At the HSE12 level, CIN (R3m, no. 160) (at 1 GPa) shows a theoretical band-gap energy of 6.0 eV.

At the WC level, HfTaGa (Fmmm, no. 69) shows a density of states N(E) averaged over approximately E<sub>F</sub> ± 0.2 eV of 0.403 states/eV per atom.